DFT results

According to rVV10, Al4SeS3 (No. 8) has a hole mass (harmonic mean over directions) of 0.517 m_e, a shear modulus (Hill average) of 18.45 GPa, a Young's modulus (Hill average) of 46.87 GPa and a Poisson's ratio (Hill average) of 0.270.
At the r2SCAN meta-GGA level, Cd5Mg3Se4Te4 (No. 160) shows a hole mass (harmonic mean over directions) of 0.377 m_e.
At the r2SCAN meta-GGA level, Pb3GeSe4 (P4/mmm) shows a hole mass (harmonic mean over directions) of 0.118 m_e.
At the HSE06 hybrid DFT level, AuCdAlTe3 (No. 8) (remark: doubtful) shows a hole mass (harmonic mean over directions) of 0.183 m_e.
At the MGGAC level, SrLaNS (No. 160) shows a hole mass (harmonic mean over directions) of 1.506 m_e.
At the MGGAC level, Cu2CdSiSe2Te2 (No. 5) shows a hole mass (harmonic mean over directions) of 0.354 m_e.
According to r2SCAN meta-GGA, Ca4P2IBr (No. 10) has a hole mass (harmonic mean over directions) of 0.862 m_e.
At the vdW-DF3-opt2 level, RbTlHfF6 (P312) shows a hole mass (harmonic mean over directions) of 5.133 m_e, a shear modulus (Hill average) of 7.09 GPa, a Young's modulus (Hill average) of 19.01 GPa, an elastic constant C11 of 44.81 GPa and an elastic constant C12 of 33.27 GPa.